Computed values

At the NEVPT2 level, MgPdTeO6 in P-31c, No. 163 shows a Ni(II) ³T2 crystal-field band energy of 0.78 eV, a d–d excitation energy to the ³T_1(F) state of nickel(II) of 1.34 eV and a Ni(II) ³T1(P) d–d band energy of 3.04 eV.